Calculated properties

## bond-breaking step MoO$_2$Br$_2$* → MoOBr$_2$* + O* on silicon-precovered molybdenum (110), 10.7 Si nm⁻², slab cell with a surface area of 1.12 nm²
r²SCAN+rVV10//rev-vdW-DF2 results
remark: the same calculation in rev-vdW-DF2 missed its lab check on clean surfaces' barriers; the barrier may be far too high, as the path may not begin at the reactant's lowest pose; only an estimate, as no saddle converged
E$_{TS}$ − E(gas-phase reactant): -1.98 eV
transition-state destabilization relative to the clean surface, both energies referenced to the gas (positive = less stable): 3.73 eV

## clean Si(001)-2×1, strained by +1.5% in its plane, reaction Te (adatom) + Si (top layer) → Te (top layer) + Si (adatom) (an adatom's exchange into the top layer), 2.44 nm² cell
RPBE//r²SCAN+rVV10 results
remark: not checked against measurements; a bare dimer is flat rather than buckled in some state; on this stretched face a flat dimer may be lower
energy change of the reaction: 0.87 eV
reaction energy to the product, at the best site found: 0.56 eV

## diamond (carbon), Ge$_{\mathrm{i}}$ migration, path: the lowest for long-range travel, charge 0
r²SCAN results
remark: a change of spin could lower the barrier
migration barrier: 7.86 eV

## polar orthorhombic (Pca21) ZrO2 with Y on 6.25% of the cation sites and compensating vacancies on 1.56% of the O sites, (001) film at +3% biaxial strain, one quasi-random Zr30Y2O63 cell
PBEsol results
remark: not checked against measurements
direction-averaged clamped-strain static permittivity: 31.0
low-frequency dielectric constant along the growth direction at constant strain: 32.6
mean optical dielectric constant: 5.40
static dielectric tensor component ε$_{11}$ at fixed strain, with 1 along the long axis a: 23.9
static dielectric constant along b at fixed strain: 36.4
ε$_{33}$^S (static, polar axis c): 32.6

## trigonally bonded (sp²) a-BN, reaction B-N + H2 → B-H + H-N of one molecule with one B-N bond, one bond chosen for a low-lying TS, d(B–N) = 1.48 Å, ∠B–N–B = 102° and 143° from this bond, 3 N on the attacked B, 3 B on the leaving N
r²SCAN+rVV10 results
remark: this method missed its lab check on reaction energies; the glass is a bond-switching model; other bonds change too
ΔG of reaction at 25 °C, 1 bar per gas: -0.99 eV
ΔG of reaction at 400 °C, 1 bar per gas: -0.50 eV
ΔG of reaction at 900 °C, 1 bar per gas: 0.15 eV

## a-InGaZnO$_4$, O atom (bonded to 2 In, 1 Ga and 1 Zn at 1.87 to 2.24 Å), defect-free, melt-quenched sample 2
r²SCAN results
remark: such values missed their lab check; a learned potential made the glass
¹⁷O quadrupole coupling constant (C_Q): 2.21 MHz
η$_Q$: 0.40

## BuPO3H2 adsorbed on Ru(0001), with a full layer of H in fcc hollows, coverage 0.63 per nm², intact
r²SCAN+rVV10 results
total Bader charge summed over the adsorbate atoms, net of nuclear charge: -0.02 e
ΔΦ: -0.37 eV

## Si(100)-(2×1), with one OH and one H on each dimer, and every OH on the same side of the row, recoil ejection of H from the surface, kick along the outward normal to the H atom, which has 1 H-O bond to the surface and is outermost, 1.18 nm² cell at 0 K, one trajectory after a recoil of 5.482 eV
r²SCAN molecular dynamics results
attractive force drawing H back to the surface after 1.75 fs: 5.24 eV/Å
attractive force drawing H back to the surface after 4.09 fs: 3.57 eV/Å
attractive force drawing H back to the surface after 8.78 fs: 0.72 eV/Å
attractive force drawing H back to the surface after 16.12 fs: 0.04 eV/Å
attractive force drawing H back to the surface after 24.48 fs: 0.03 eV/Å

## N$_2$H$_4$* + Br* → NH$_2$NH* + HBr* step on the (110) surface of W
RPBE//rev-vdW-DF2 results
remark: a lower path, on which other bonds change too, may exist
activation energy relative to the separately adsorbed reactants: 2.14 eV

## bare Pt(111), one impact of a neutral 14.3 eV Xe atom, incident at 45° from the normal, on a line that passes 1.71 Å from Pt at the top and 0.47 Å from Pt at the top, slab at 0 K, depths below the host's highest atom, negative above it
r²SCAN molecular dynamics results
remark: one trajectory, not a mean
nearest-neighbor distance d$_{NN}$ of the projectile at 245.1 fs: 4.74 Å

## 4H-silicon carbide, carbon-site iron (Fe$_{\mathrm{C}}$), at the 2a Wyckoff position with 4 Si nearest neighbours, average distance 1.89 Å
G0W0 from r²SCAN + r²SCAN relaxation energies results
remark: less sure for a partly filled d or f shell; the host's gap may be too narrow; not converged with the cell's size; not checked against measurements
charge-state transition level (1+/0) referenced to the VBM: 1.76 eV

## delta′-NbN (P63/mmc)
r²SCAN+rVV10//rev-vdW-DF2 results
remark: not checked against measurements
free energy of formation at 200 °C from solid niobium and N$_2$ gas at 1 bar, with harmonic phonons: -1.141 eV/atom
free energy of formation at 300 °C from solid niobium and N$_2$ gas at 1 bar, with harmonic phonons: -1.090 eV/atom
free energy of formation at 400 °C from solid niobium and N$_2$ gas at 1 bar, with harmonic phonons: -1.038 eV/atom

## the gas-phase dissociative ionization e⁻ + nPr → C2H5⁺ + CH2 + 2 e⁻, parent molecule: propyl radical
r²SCAN-D4//ωB97X-D3(BJ) results
remark: not checked against measurements
thermochemical reaction threshold ΔE(0 K): 12.22 eV

## hydrolytic cleavage of the tin–oxygen bond of the SnO$_2$ model compound Sn(OH)$_3$-OSn(OH)$_3$ by H2O in an aqueous medium, 1 further explicit water, in pure water, hydrolysis
ωB97M-V/C-PCM//B3LYP-D4 results
remark: this method missed its lab check; the change with temperature is unreliable; the metal has fewer neighbors than in many solids, so may react far more easily than its film; the metal may hold too few waters; ωB97M-V's barriers on metals are below measured ones; forms with a further bridge, which can be much lower, were left out
lg(k/s⁻¹) per bond from Eyring theory in pure H2O at 80 °C: 6.4
lg(k/s⁻¹) per bond from Eyring theory in pure H2O at 160 °C: 7.7

## NbC (Fm-3m), cleavage on the (110) plane, cut between atomic planes 1.58 Å apart, with Nb and C outermost on both sides
RPBE on rescaled r²SCAN geometries results
remark: not checked against measurements; may be of another magnetic state; may depend on the slab's thickness
relaxed cleavage energy (sum over both faces, 1×1 cell): 5.50 J m-2

## wurtzite GaN alloyed with Mg and Zr at 12.5% and 12.5% of the cation sites, respectively, fully relaxed Ga$_{36}$Mg$_6$Zr$_6$N$_{48}$ supercell, one special quasi-random structure
HSE06 results
remark: not checked against measurements
a-axis lattice constant: 3.269 Å
unit-cell parameter c: 5.199 Å